formula, symmetry, system, theory, E_strained − E_unstrained [meV/atom], "σ (uniaxial, tension positive) [GPa]"
ordered Cd0.5Zn0.5Te, "P3m1, trigonal", uniaxially strained by -3% along [11-20], MACE-MPA-0 (machine-learned potential), 4.116, -1.336